Simulation summary

* monoclinic In₂Al₄AsPSb₄ (Cm): DFT (PBEsol) formation energy -0.12 eV atom⁻¹
* tetragonal ZrV₅Ir₂ (P4̄m2): MS1 (remark: doubtful: it includes the strain energy of another functional's geometry) formation energy -0.46 eV atom⁻¹